Relaxed structures from a DFT study of the ligand transfer F* + Ga(NMe2)3 → NMe2* + GaF(NMe2)2, which hands NMe2 to a top Hf atom (originally bonded to 6 F) on HfF4(100)

They can include metastable forms and reference structures, such as a clean host or a free molecule. Learned potentials proposed many of the starting structures, and made any amorphous part.

A slab (C6F128GaH18Hf32N3), relaxed in r2SCAN+rVV10 with the first 54 atoms held:
188
Lattice="12.5099 0 0 -3.1301 12.1119 0 0 0 30" pbc="T T F"
F 6.862 3.337 6
F -0.847 4.198 6.009
F -0.958 9.393 6
F 3.844 10.254 6.009
F 12.185 1.041 6.611
F 3.534 3.062 6.595
F 4.365 7.097 6.611
F 8.224 9.118 6.595
F 9.27 5.714 6.898
F 1.45 11.769 6.898
F 7.005 0.626 7.086
F -0.815 6.682 7.086
F 9.272 3.13 7.294
F 1.452 9.186 7.294
Hf 7.364 2.529 7.61
Hf 10.753 4.718 7.566
Hf -0.456 8.585 7.61
Hf 2.933 10.774 7.566
F 1.586 2.205 8.095
F 6.276 8.261 8.095
F 4.196 5.037 8.199
F 8.885 11.093 8.199
F 5.468 2.561 8.308
F 10.158 8.617 8.308
F 11.482 2.902 8.389
F 3.661 8.958 8.389
Hf -0.117 1.059 8.47
Hf 3.429 3.119 8.461
Hf 4.573 7.115 8.47
Hf 8.118 9.175 8.461
F 7.421 4.031 8.985
F -0.319 5.206 9.028
F -0.399 10.087 8.985
F 4.371 11.262 9.028
F 1.973 4.347 9.243
F 6.662 10.404 9.243
F 10.512 0.708 9.254
F 3.602 1.217 9.28
F 8.157 1.512 9.276
F 6.129 6.044 9.302
F 2.691 6.764 9.254
F 8.292 7.274 9.28
F 0.337 7.568 9.277
F -1.691 12.1 9.302
F 9.638 5.04 9.384
F 1.818 11.096 9.384
F 0.243 1.979 10.409
F 4.248 3.604 10.396
Hf 7.881 5.522 10.368
Hf 1.084 5.927 10.354
F 4.932 8.034 10.409
F 8.938 9.661 10.396
Hf 0.06 11.578 10.368
Hf 5.774 11.983 10.354
F 7.155 0.334 11.404
F 8.661 3.901 11.447
F 6.286 4.604 11.423
F 2.779 5.402 11.414
F -0.665 6.354 11.417
F 5.285 10.261 11.45
F -1.533 10.643 11.41
F 7.454 11.447 11.425
F 4.678 0.406 11.481
F 2.285 0.907 11.522
F 9.429 1.509 11.53
F 0.61 4.206 11.463
F 9.345 6.442 11.521
F 6.974 6.98 11.52
F 1.621 7.574 11.507
F 0.848 9.986 11.479
F -0.009 0.384 12.317
Hf 0.911 2.27 12.334
F 2.78 3.068 12.332
Hf 4.377 4.427 12.314
Hf 5.601 8.328 12.327
Hf 9.082 10.481 12.31
F 4.685 6.449 12.351
F 7.469 9.142 12.367
F 11.422 2.574 12.725
F 3.604 8.629 12.713
F 9.854 8.625 12.741
F 5.17 2.58 12.757
Hf 5.956 0.709 13.096
Hf 9.424 2.885 13.121
F 10.347 4.754 13.055
Hf 10.664 6.77 13.122
F -0.27 8.125 13.062
Hf 1.613 8.914 13.137
F 2.518 10.812 13.088
F 7.55 2.08 13.151
F 3.998 0.511 13.923
F 5.669 4.794 13.942
F 5.585 9.667 13.931
F -2.118 10.823 13.926
F 4.508 11.843 13.874
F 9.773 0.996 14.026
F 1.571 1.2 14.006
F 0.906 3.596 13.96
F 8.08 4.255 13.959
F 3.149 4.842 13.961
F -0.233 5.776 13.99
F 8.75 6.608 14.04
F 1.88 7.027 14.007
F 6.297 7.281 14.036
F 0.276 10.214 14.047
F 7.877 10.963 13.981
F -1.681 7.547 15.046
Hf 6.116 11.333 15.036
F 6.048 1.359 15.056
F 10.118 3.241 15.055
Hf 1.441 5.24 15.117
Hf 7.147 5.71 15.09
F 2.379 9.255 15.055
Hf -0.643 11.762 15.083
F 6.986 9.74 16.046
F 8.33 0.821 16.094
F 6.753 3.854 16.093
F 4.515 10.541 16.128
F 2.229 3.687 16.237
F -0.214 4.4 16.179
F 8.85 5.225 16.244
F 2.953 6.086 16.188
F 0.545 6.789 16.234
F -1.055 10.004 16.213
F 1.13 11.323 16.173
F -2.415 12.072 16.2
F 2.812 1.256 16.254
F 5.466 5.983 16.281
F 7.54 7.273 16.389
F 7.425 12.104 16.475
Hf 6.893 2 16.946
Hf 10.424 4.148 16.984
Hf -0.903 8.082 16.975
Hf 2.647 10.194 16.98
F 11.335 2.263 17.134
F 4.888 2.408 17.095
F 3.718 8.409 17.121
F 9.585 8.495 17.091
F 0.977 8.995 17.244
F 8.768 2.921 17.299
F 10.866 6.156 17.334
F 6.256 0.079 17.401
Hf 12.013 0.484 17.786
Hf 4.154 6.546 17.838
Hf 7.629 8.8 17.845
Hf 3.01 2.603 17.971
F 4.128 4.483 17.989
F 8.867 10.6 18.117
F 1.12 1.626 18.197
F 5.883 7.596 18.244
F 2.358 6.697 18.594
F 6.421 10.095 18.588
F 3.526 0.876 18.667
F 1.733 4.144 18.677
F 6.853 2.261 18.823
F -0.955 8.263 18.846
F 10.569 4.077 18.861
F 2.738 10.082 18.86
F 8.262 7.961 19.422
F 11.378 0.712 19.541
H 5.995 4.772 19.66
H 0.047 5.819 19.894
N 4.367 6.097 20.001
N 3.263 2.986 20.224
Ga 2.765 4.885 20.222
H 5.384 2.919 20.304
H 6.444 6.362 20.303
C 5.7 5.563 20.351
H 4.867 8.093 20.536
H 1.186 2.614 20.57
H 3.128 7.718 20.602
H 2.261 1.2 20.764
H 4.576 1.429 20.757
C 4.524 2.518 20.826
C 4.127 7.329 20.795
C 2.157 2.276 20.926
C 0.311 6.141 20.901
H 0.475 7.229 20.875
H 5.712 5.151 21.364
N 1.459 5.4 21.391
H -0.558 5.95 21.543
H 4.578 2.801 21.883
H 4.222 7.119 21.864
H 2.206 2.474 22.001
C 1.805 5.74 22.752
H 2.004 6.815 22.9
H 2.692 5.19 23.083
H 0.985 5.471 23.431
